{"compound": "Pb3Sn2S3Se2", "space_group": "I4mm", "method": "WC", "remark": "doubtful: it includes the strain energy of another functional's geometry", "heat of formation [eV per atom]": -0.6}
{"compound": "TiCoSn (101̄0)", "space_group": "P6₃/mmc, No. 194", "system": "t_film = 11.4 Å", "method": "LDA", "DOS within ~0.2 eV of E_F [states/eV per atom]": 1.179}
{"compound": "Ag2SnSi3As6", "space_group": "P1", "method": "r²SCAN", "cell volume per atom [Å^3/atom]": 24}
{"compound": "AgCuCdSnSe₄", "space_group": "I4̄, No. 82", "system": "substitutional sulfur impurity at the selenium site (SSe), 1 of 20 replaced", "method": "PET-OMat-S (machine-learned potential)", "energy of substitution [eV]": 0.0}
{"compound": "LaCu₂Au", "space_group": "Cmcm, No. 63", "method": "PET-OMat-S (machine-learned potential)", "isotropic aggregate V_S [km/s]": 1.599, "Debye temperature Θ_D from the average sound velocity [K]": 196.1}
{"compound": "NbPt₂", "space_group": "Immm, No. 71", "system": "substitutional gallium impurity at the platinum site (GaPt), 1 of 18 replaced", "method": "r²SCAN", "DOS within ~0.4 eV of E_F [states/eV per atom]": 0.504}
{"compound": "Li₄YLu₃Pt₄Ge₄", "space_group": "P4̄3m, No. 215", "method": "PET-OMAD-S (machine-learned potential)", "heat of formation [eV per atom]": -0.8}
{"compound": "Sr₂Pt₃AuGa₄", "space_group": "C222, No. 21", "system": "substitutional germanium impurity at the gallium site (GeGa) (site 1 of 3), 1 of 12 replaced", "method": "PBEsol", "energy of substitution [eV]": 0.1}
{"compound": "Ir2CoZn", "space_group": "I-4m2", "system": "(100) surface, 9.2 Å film", "method": "LDA", "DOS within ~0.2 eV of E_F [states/eV per atom]": 1.236, "degree of spin polarisation around E_F [%]": -20.32, "maximum site-projected spin moment [μ_B]": 1.321}
{"compound": "cassiterite (SnO₂)", "system": "substitutional phosphorus impurity at the oxygen site (PO), x_P = 12.5%", "method": "PBEsol", "total magnetization of the cell [μ_B]": 0.984, "maximum site-projected spin moment [μ_B]": 0.515}
{"compound": "Ta₃WC₄", "space_group": "C2/m, No. 12", "method": "PBEsol", "DOS within ~0.4 eV of E_F [states/eV per atom]": 0.344}
{"compound": "PbGe₄", "space_group": "Imm2, No. 44", "method": "PBEsol", "heat of formation [eV per atom]": 0.1}
{"compound": "B11 TiAg", "space_group": "P4/nmm", "measured": "a = 4.11 Å (tP4)", "method": "r²SCAN", "unit-cell parameter a [Å]": 2.901, "c lattice constant [Å]": 8.149}
{"compound": "ScInAl", "space_group": "P6̄m2, No. 187", "system": "neutral antisite indium on the aluminum sublattice (InAl), relative to the pure elements, supercell of 36 atoms", "method": "PET-OMat-S (machine-learned potential)", "formation enthalpy [eV]": 0.2}
{"compound": "Nb", "system": "(111) film, about 11 Å thick, with W for the outermost Nb", "method": "rev-vdW-DF2", "work function [eV]": 5.2}
{"compound": "K2HgSnSe4", "space_group": "I-42m", "system": "(100) surface, 12.0 Å film", "measured": "bulk K2HgSnSe4 (tetragonal): band gap 2.01 eV", "method": "HISS", "calculated E_g [eV]": 3.0}
{"compound": "VGe₂ (112̄0)", "space_group": "P6₂22, No. 180", "system": "t_film = 6.3 Å", "method": "LDA", "DOS within ~0.2 eV of E_F [states/eV per atom]": 0.656}
{"compound": "Tm", "system": "(001) slab, roughly 8 Å in thickness, outermost Tm sites occupied by Y", "method": "LDA (VWN)", "remark": "doubtful", "DOS within ~0.2 eV of E_F [states/eV per atom]": 5.335, "degree of spin polarisation around E_F [%]": -60.52}
{"compound": "Hf₄MnFe₃", "space_group": "P4/mmm, No. 123", "method": "PBEsol+SOC", "DOS within ~0.2 eV of E_F [states/eV per atom]": 0.629, "maximum site-projected spin moment [μ_B]": 0.002}
{"compound": "Hf₅In₃", "space_group": "P6₃/mcm, No. 193", "method": "HSE06", "DOS within ~0.4 eV of E_F [states/eV per atom]": 0.614}
{"compound": "Y₄RuCu₃ (110)", "space_group": "P4/mmm, No. 123", "system": "t_film = 9.6 Å", "method": "r2SCAN+SOC", "remark": "doubtful: it includes the strain energy of another functional's geometry", "surface energy σ [J m⁻²]": 1.2}
{"compound": "VMn₅Ga₄", "space_group": "P4/mmm, No. 123", "method": "PET-OMat-S (machine-learned potential)", "heat of formation [eV per atom]": -0.1}
{"compound": "In2AlAs3", "space_group": "C2221", "method": "PET-OMAD-S (machine-learned potential)", "heat of formation [eV per atom]": -0.3}
{"compound": "AgCuIn₂Bi₂ (110)", "space_group": "F222, No. 22", "system": "t_film = 9.7 Å", "method": "r2SCAN+SOC", "remark": "doubtful: it includes the strain energy of another functional's geometry", "surface energy σ [J m⁻²]": 0.3}